Simulation summary

Q: What does transition-state theory on ωB97M-V//r²SCAN+rVV10 give for the reaction [C2H3O2]* + Ru(EtCp)(dmpd) → dmpd* + [C2H3O2]Ru(EtCp) (Ru(EtCp)(dmpd) = (2,4-dimethylpentadienyl)(ethylcyclopentadienyl)ruthenium) at a full inhibitor layer of acetic acid (bound by AcOH + OH* → C2H3O2* + H2O; 0.7 per nm²) on methylated amorphous SiO2 (a model of SiOCH), with 2.8 Si-CH3 and 1.4 OH per nm² (1.45 nm² cell, gas at 10 Pa) (remark: not checked against measurements; a higher saddle may lie on the way; from a constrained structure, not a true saddle; one patch of a glass that a learned potential made; the slab may have a lower form; with estimated vibrations)?
A: The log10[k(250 °C)/s⁻¹] for the adsorbed precursor state reacting is -25.6.

Q: What does transition-state theory on optB88-vdW//r²SCAN+rVV10 give for the reaction [C5HF6O2]* + Hf(NMe2)4 → NMe2* + [C5HF6O2]Hf(NMe2)3 (Hf(NMe2)4 = tetrakis(dimethylamido)hafnium) at a full inhibitor layer of hexafluoroacetylacetone (enol) (bound by Hhfac + NH2* → C5HO2F6* + NH3; 1.7 per nm²), less one molecule per cell, on amorphous Si3N4 with 4.3 NH2 and 4.3 NH per 100 Å² of surface (10 Pa gas pressure, 1.16 nm² cell) (remark: not checked against measurements; from a constrained structure, not a true saddle; its edge-sharing tetrahedra may be unusually reactive; one patch of a glass that a learned potential made; the slab has a lower form; with estimated vibrations)?
A: The log10[k(250 °C)/s⁻¹] for the adsorbed precursor state reacting is -13.7.